Computed values

At the r2SCAN+rVV10 level, the intralayer interstitial Ga_i in unsupported monolayer GaTe (remark: the same atoms are lower as another defect; not checked against measurements) shows a formation energy when neutral (from solid Ga) of 2.09 eV, a formation energy when neutral (Ga-rich) of 2.09 eV and a formation energy when neutral (Te-rich) of 2.81 eV.

At the r2SCAN+rVV10 level, an M-phase (P21/c) Hf0.5Zr0.5O2 (011) film with 4 layers of metal ions and vacuum on both sides (alternating Hf/Zr atomic layers, clean surfaces) (remark: not checked against measurements; the k-mesh can miss a band edge) shows an ionisation energy (mean of both faces) of 6.42 eV, an electron affinity (mean of both faces) of 2.12 eV and a calculated band gap (counting any surface states) of 4.30 eV.

At the G0W0@r2SCAN + r2SCAN relaxation energies level, a Ti atom occupying a B lattice site (Ti_B) in Al7BN8 (space group No. 8) (chemically ordered alloy) (remark: less sure for a partly filled d or f shell; the host's gap may be too narrow; not converged with the cell's size; not checked against measurements) shows a transition level above valence band (+1/0) of 3.59 eV.

According to r2SCAN+rVV10, Pca2₁ ZrO2 with Gd on 12.5% and Nb on 12.5% of the cation sites (all stresses relaxed to zero, one SQS model Zr24Gd4Nb4O64, homogeneous (not domain-wall) switching with polar and spacer layers swapped) (remark: this method missed its lab check; real films switch at far lower fields) has an intrinsic coercive field from the path's steepest slope (forward) of 6.8 MV/cm and an intrinsic coercive field from the path's steepest slope (backward) of 7.5 MV/cm.

According to a collision-limit estimate on PBE0-D3(BJ), the gas-phase reaction HfCl3(NH2) → HfCl2(NH2) + Cl (remark: not checked against measurements) has a log10 of an upper bound on the high-pressure rate constant in s⁻¹ (200 °C) of -39.1, a log10 of an upper bound on the high-pressure rate constant in s⁻¹ (300 °C) of -29.4 and a log10 of an upper bound on the high-pressure rate constant in s⁻¹ (400 °C) of -22.6.

According to DFT (r2SCAN), an In atom (bonded to 5 O at 2.04 to 2.32 Å) in amorphous In-Zn oxide (In:Zn = 5:1) (defect-free, quenched sample 2) (remark: such values missed their lab check, which had only other elements; a learned potential made the glass) has a quadrupole coupling C_Q of ¹¹⁵In of 161 MHz and a field-gradient asymmetry η of 0.43.

According to r2SCAN on HSE06 geometries, a C atom occupying a N lattice site (C_N) in 2H-AlN (charge +2, spin 1/2, about Cs symmetry, nucleus: Al with 3 N at 1.85 to 1.88 Å and 1 C at 1.95 Å, 1.95 Å from the atom with the most spin) (remark: this charge is never the stable one; the ground state is unsure) has a quadrupole coupling eQVzz/h of ²⁷Al of 4.80 MHz and a net spin on the atom (in its Voronoi cell) of 0.003 electrons.

At the DFT (PBEsol) level, t-Hf0.5Zr0.5O2 (space group P42/nmc) with 12.5% Nb on the cation sublattice and 3.12% compensating cation vacancies per cation site (stress-free, Zr14Hf13Nb4O64 SQS supercell, one configuration) (remark: not checked against measurements; the tetragonal cell is distorted, and is tetragonal only on average) shows a shortest edge of the pseudocubic cell of 5.047 Å, a middle edge of the pseudocubic cell of 5.060 Å and a longest edge of the pseudocubic cell of 5.184 Å.

At the hybrid DFT (HSE06) level, a vacant Ga site neighboring a H interstitial (Va_Ga–H_i) in wurtzite GaN (M_tot = 2 μ_B at q = 0, M_tot = 1 μ_B at q = -1) (remark: the spin is unsure) shows a mass-weighted displacement ΔQ between the charge states (0/-1) of 1.80 amu^½ Å and a largest displacement of an atom between the charge states (0/-1) of 0.15 Å.

According to rev-vdW-DF2, the Si-terminated (021) surface of C49-TiSi2 containing one O-on-Ti point defect at a depth of 1.3 Å (axes a < c < b, O relaxes off the site) (remark: the real surface would probably be partly covered by its own adatoms) has a height of O above the clean surface's top atoms of 0.32 Å, a displacement of O from the lattice site of 2.28 Å, a distance from O to the nearest Si of 1.76 Å, a distance from O to the nearest Ti of 2.17 Å, a Bader charge of O of -1.56 e and a largest displacement of a host atom of 0.20 Å.

At the ωB97M-V/SMD//B3LYP-D4 with no outer waters and a literature proton hydration energy level, the acid ionization of [Al(NH2OH)(H2O)5]³⁺ in water to H⁺ and the conjugate base [Al(NH2OH)(OH)(H2O)4]²⁺ (ligand, in any protonation state: hydroxylamine) (remark: this method missed its lab check; the method's mean absolute error on like measurements is 4.1 log units) shows a pKa at 25 °C of -3.9 and a standard Gibbs energy of reaction at 25 °C of -22.3 kJ/mol.

According to B3LYP-D4/C-PCM, the intermediate in the aqueous cleavage of the Si-O bond of Si(OH)3-OAl(OH)2(H2O) (a cluster model of a silicate of Al) by F⁻ (3 further explicit waters, etchant at 1 mol/L, associative path; at this point: adduct) has a Si-O distance (bond to the leaving group) of 1.845 Å, a Si-F distance (new bond) of 1.725 Å and an angle between the new bond and the bond to the leaving group of 177 degrees.